At the HSE06 with spin–orbit coupling level, electrons in Ca3HfZr2N6 in C2/m shows a highest power factor over relaxation time (300 K) of 10 ×10¹⁰ W/(m K² s), a highest power factor over relaxation time (600 K) of 28 ×10¹⁰ W/(m K² s) and a highest power factor over relaxation time (900 K) of 51 ×10¹⁰ W/(m K² s).
According to r2SCAN with spin–orbit coupling, conduction-band electrons in Cu2MgSiSe4 in Pmn21 has a highest power factor over relaxation time (300 K) of 6.9 ×10¹⁰ W/(m K² s), a highest power factor over relaxation time (600 K) of 20 ×10¹⁰ W/(m K² s) and a highest power factor over relaxation time (900 K) of 31 ×10¹⁰ W/(m K² s).
According to HSE06 with spin–orbit coupling, conduction-band electrons in Hf2N2S in P-3m1 has a highest power factor over relaxation time (300 K) of 5.9 ×10¹⁰ W/(m K² s), a highest power factor over relaxation time (600 K) of 16 ×10¹⁰ W/(m K² s) and a highest power factor over relaxation time (900 K) of 30 ×10¹⁰ W/(m K² s).
According to r2SCAN with spin–orbit coupling, holes in Ag2In2Te3S in C2 (remark: The undoped crystal's own electrons and holes change the coefficient by 10 μV/K or more up to 10¹⁸ per cm³ at 600 K and up to 10¹⁹ at 900 K, and the second set's often at heavier doping and lower temperature too. Those values, of which some even have their sign reversed, hang on the gap, and on giving electrons and holes the same relaxation time. r2SCAN usually makes a gap too narrow. HSE06 gives these bands a gap of 0.94 eV) has a highest power factor over relaxation time (300 K) of 5.7 ×10¹⁰ W/(m K² s), a highest power factor over relaxation time (600 K) of 18 ×10¹⁰ W/(m K² s) and a highest power factor over relaxation time (900 K) of 31 ×10¹⁰ W/(m K² s).
At the r2SCAN with spin–orbit coupling level, conduction-band electrons in Ba3Te2Se in P-3m1 shows a highest power factor over relaxation time (300 K) of 10 ×10¹⁰ W/(m K² s), a highest power factor over relaxation time (600 K) of 29 ×10¹⁰ W/(m K² s) and a highest power factor over relaxation time (900 K) of 50 ×10¹⁰ W/(m K² s).
According to r2SCAN with spin–orbit coupling, electrons in WMoTe4 in Cmm2 (remark: The undoped crystal's own electrons and holes change the coefficient by 10 μV/K or more up to 10¹⁹ per cm³ at 900 K, and the second set's often at heavier doping and lower temperature too. Those values hang on the gap, and on giving electrons and holes the same relaxation time. r2SCAN usually makes a gap too narrow. HSE06 gives these bands a gap of 1.07 eV) has a highest power factor over relaxation time (300 K) of 22 ×10¹⁰ W/(m K² s), a highest power factor over relaxation time (600 K) of 51 ×10¹⁰ W/(m K² s) and a highest power factor over relaxation time (900 K) of 72 ×10¹⁰ W/(m K² s).
According to HSE06 with spin–orbit coupling, conduction-band electrons in SnBS3 in P21/c has a highest power factor over relaxation time (300 K) of 8.6 ×10¹⁰ W/(m K² s), a highest power factor over relaxation time (600 K) of 24 ×10¹⁰ W/(m K² s) and a highest power factor over relaxation time (900 K) of 38 ×10¹⁰ W/(m K² s).
According to r2SCAN with spin–orbit coupling, electrons in Sn2O(CN2) in Pccn has a highest power factor over relaxation time (300 K) of 6.1 ×10¹⁰ W/(m K² s), a highest power factor over relaxation time (600 K) of 21 ×10¹⁰ W/(m K² s) and a highest power factor over relaxation time (900 K) of 37 ×10¹⁰ W/(m K² s).
According to HSE06 with spin–orbit coupling, conduction-band electrons in Cu2SO4 in Fddd has a highest power factor over relaxation time (300 K) of 4.1 ×10¹⁰ W/(m K² s), a highest power factor over relaxation time (600 K) of 11 ×10¹⁰ W/(m K² s) and a highest power factor over relaxation time (900 K) of 20 ×10¹⁰ W/(m K² s).
At the HSE06 with spin–orbit coupling level, holes in NaY(PO4)F in C2/m (remark: The holes are so heavy that they may hop rather than move in bands, which the calculation assumes) shows a highest power factor over relaxation time (300 K) of 16 ×10¹⁰ W/(m K² s), a highest power factor over relaxation time (600 K) of 17 ×10¹⁰ W/(m K² s) and a highest power factor over relaxation time (900 K) of 17 ×10¹⁰ W/(m K² s).
At the HSE06 with spin–orbit coupling level, holes in AgGaOS in P21/c shows a highest power factor over relaxation time (300 K) of 32 ×10¹⁰ W/(m K² s), a highest power factor over relaxation time (600 K) of 52 ×10¹⁰ W/(m K² s) and a highest power factor over relaxation time (900 K) of 65 ×10¹⁰ W/(m K² s).
At the r2SCAN with spin–orbit coupling level, holes in Ca3ZnO4 in Pmn21 shows a highest power factor over relaxation time (300 K) of 30 ×10¹⁰ W/(m K² s), a highest power factor over relaxation time (600 K) of 41 ×10¹⁰ W/(m K² s) and a highest power factor over relaxation time (900 K) of 45 ×10¹⁰ W/(m K² s).
According to r2SCAN with spin–orbit coupling, holes in Tc2P3 in C2/m (remark: The undoped crystal's own electrons and holes change the coefficient by 10 μV/K or more up to 10²¹ per cm³ at 300 K, up to 10²¹ at 600 K and up to 10²¹ at 900 K, and the second set's often at heavier doping and lower temperature too. Those values hang on the overlap, and on giving electrons and holes the same relaxation time. r2SCAN can close a real gap. HSE06 gives these bands no gap) has a highest power factor over relaxation time (300 K) of 0.92 ×10¹⁰ W/(m K² s), a highest power factor over relaxation time (600 K) of 0.94 ×10¹⁰ W/(m K² s) and a highest power factor over relaxation time (900 K) of 0.69 ×10¹⁰ W/(m K² s).
According to r2SCAN with spin–orbit coupling, holes in defect chalcopyrite CdGa2Se4 has a highest power factor over relaxation time (300 K) of 11 ×10¹⁰ W/(m K² s), a highest power factor over relaxation time (600 K) of 31 ×10¹⁰ W/(m K² s) and a highest power factor over relaxation time (900 K) of 47 ×10¹⁰ W/(m K² s).
At the HSE06 with spin–orbit coupling level, holes in AgAlSe2 in P-4m2 shows a highest power factor over relaxation time (300 K) of 26 ×10¹⁰ W/(m K² s), a highest power factor over relaxation time (600 K) of 57 ×10¹⁰ W/(m K² s) and a highest power factor over relaxation time (900 K) of 77 ×10¹⁰ W/(m K² s).
At the r2SCAN with spin–orbit coupling level, electrons in C6H6CuN5 in Pmmn shows a highest power factor over relaxation time (300 K) of 9.6 ×10¹⁰ W/(m K² s), a highest power factor over relaxation time (600 K) of 21 ×10¹⁰ W/(m K² s) and a highest power factor over relaxation time (900 K) of 27 ×10¹⁰ W/(m K² s).